DFT results

Compound, Symmetry, System, Functional, Remark, Spin population summed over all N atoms [electrons], Spin population summed over all P atoms [electrons], Spin population summed over all Si atoms [electrons]
beta-Si3N4, P63/m, "P on Si's site, charge 0, spin 1/2, about C1 symmetry", HSE, this charge is never the stable one, 0.37, 0.38, 0.25